Computed values

Calculations on Fm-3m K2O(111) on Fm-3m ThO2(111) with r2SCAN+rVV10 with HSE06 band edges yield a valence band offset Ev(K2O) − Ev(ThO2) of 3.67 eV and a conduction band offset Ec(K2O) − Ec(ThO2) of 0.853 eV. Calculations on a tetragonal SnF4(001)/orthorhombic Sc2Te3(001) stack with r2SCAN+rVV10 with HSE06 band edges yield a valence band offset Ev(SnF4) − Ev(Sc2Te3) of -5.75 eV and a conduction band offset Ec(SnF4) − Ec(Sc2Te3) of -0.534 eV. With r2SCAN+rVV10, we obtain for I-42d CuInTe2(001) on Fd-3m Ge(100) a closest atomic contact across the interface of 2.39 angstrom. Calculations on the (021) surface of Y2Ni3Si5 (Ibam) (no spin) with r²SCAN yield a surface energy of 1.54 J/m2. Calculations on Pnma HfSi(001) on P4mm PbTiO3(100) with r2SCAN+rVV10 yield a closest atomic contact across the interface of 1.78 angstrom and an interface dipole Δ of 0.296 eV. With r2SCAN+rVV10, we obtain for Cu(111)/Mo2N(101) an interfacial work of separation of 2.74 J/m2, a W_adh (upper limit 2 × metal surface energy) of 2.74 J/m2, a wetting angle of 61.3 ° and an equilibrium interfacial distance d0 of 1.77 angstrom. Calculations on tetragonal Nb3B2(100) on a tetragonal TaP(101) substrate, coincidence cell 2 with r2SCAN+rVV10 yield an interfacial work of separation of 4.11 J/m2, a closest atomic contact across the interface of 1.88 angstrom and a ΔΦ (Nb3B2 relative to TaP) of -1.21 eV. With r²SCAN, we obtain for Ti2Sn3 (Cmce) a shear modulus of 52 GPa and a Young's modulus E of 132 GPa. With r2SCAN+rVV10 with HSE06 band edges, we obtain for the 2D heterostructure MgAl2Se4/MoSeS a conduction band offset Ec(MgAl2Se4) − Ec(MoSeS) of 1.06 eV. Calculations on P21/c Bi2O3(10-1) on I-42m Ag2ZnSnS4(001) with r2SCAN+rVV10 with HSE06 band edges yield a valence band offset Ev(Bi2O3) − Ev(Ag2ZnSnS4) of -0.751 eV and a conduction band offset Ec(Bi2O3) − Ec(Ag2ZnSnS4) of 0.984 eV. With r²SCAN, we obtain for WSi2 on Cd2SeTe(001) an interfacial energy γ of 2.08 J/m2. Calculations on a FePd electrode on ZrO2 with r²SCAN (remark: a learned potential made the glass) yield a metal work function after separation from the dielectric of 4.62 eV and an unrelaxed W_sep of 1.17 J/m2. Calculations on an orthorhombic ScAlN2(010) [wurtzite (10-10)]/cubic PbSe(100) stack with r2SCAN+rVV10 with HSE06 band edges yield a valence band offset Ev(ScAlN2) − Ev(PbSe) of -1.26 eV and a conduction band offset Ec(ScAlN2) − Ec(PbSe) of 2.64 eV. With r2SCAN+rVV10, we obtain for α-Ti2Se(010) on a tetragonal NbP(101) substrate an interfacial work of separation of 3.99 J/m2, a closest atomic contact across the interface of 2.39 angstrom and a ΔΦ (Ti2Se relative to NbP) of -1.72 eV. Calculations on the 2D heterostructure BiOI/PbI2 with r2SCAN+rVV10 with HSE06 band edges yield a conduction band offset Ec(BiOI) − Ec(PbI2) of -0.510 eV. Calculations on a cubic ZnSe(110)/antifluorite Na2O(110) stack with r2SCAN+rVV10 with HSE06 band edges yield a valence band offset Ev(ZnSe) − Ev(Na2O) of 1.91 eV and a conduction band offset Ec(ZnSe) − Ec(Na2O) of 0.661 eV.